Calculated properties

crystal; system; functional; remark; electron affinity [eV]
PtSSe; two-dimensional (2D) nanosheet; rSCAN; doubtful; 4.97
PtS2; two-dimensional (2D) nanosheet, bilayer, parallel stacking, S over Pt; DFT (LDA); -; 5.01
TiSe2; two-dimensional (2D) nanosheet, bilayer, parallel stacking, Se over Ti; PBE+D3(BJ); doubtful; 5.77
MoTe2; two-dimensional (2D) nanosheet, bilayer, 180° twist, Te above a hollow site; hybrid DFT (HSE06); -; 3.64
SbGaSe2S; two-dimensional (2D) nanosheet; HSEsol; doubtful; 4.70
WSe2; two-dimensional (2D) nanosheet, bilayer, 180° twist, Se on top of W; DFT (LDA); -; 3.96
HgGeSe2; two-dimensional (2D) nanosheet, 180°-twisted bilayer, Se-on-Se stacking; DFT (PBEsol); doubtful: the smearing may have much effect on the result; 5.48
GaS; two-dimensional (2D) nanosheet; HSE03; -; 3.59